## Na4BaI5 (P4/nmm)
r²SCAN results
largest local moment: 0.24 Bohr magnetons
saturation magnetization: 0.03 T
FM stabilisation energy against the most favourable competing order: 0.0 meV per magnetic atom

## TaTiO4 (C2/m, No. 12)
r²SCAN+rVV10 results
largest local moment: 0.64 Bohr magnetons
saturation magnetization: 0.17 T
abs(P(E_F)): 86 %
FM stabilisation energy against the most favourable competing order: 15 meV per magnetic atom

## CoMoF6 (R-3)
r²SCAN+U results
remark: the magnetic order is undecided
largest local moment: 2.65 Bohr magnetons
saturation magnetization: 0.11 T

## MnCsF4 (Pbam, No. 55)
r²SCAN+U results
largest local moment: 3.29 Bohr magnetons
lab value: MnCsF4 (phase not stated): ordered moment 4.04 μB (for Mn, 2.2 K, neutron powder diffraction)

## Ag5Fe3O8 (R-3m)
r²SCAN+U results
largest local moment: 4.00 Bohr magnetons
saturation magnetization: 0.00 T
FM stabilisation energy against the most favourable competing order: -11 meV per magnetic atom

## KSrRuO4 (P4/nmm)
r²SCAN+rVV10 results
largest local moment: 1.28 Bohr magnetons
saturation magnetization: 0.00 T
FM stabilisation energy against the most favourable competing order: -95 meV per magnetic atom

## AuTi3O (Pm-3m, No. 221)
GGA-PBE results
largest local moment: 0.24 Bohr magnetons
saturation magnetization: 0.19 T
abs(P(E_F)): 9 %
FM stabilisation energy against the most favourable competing order: 2 meV per magnetic atom

## MnPbF6 (R-3, No. 148)
HSE results
largest local moment: 2.53 Bohr magnetons
saturation magnetization: 0.00 T
FM stabilisation energy against the most favourable competing order: -1 meV per magnetic atom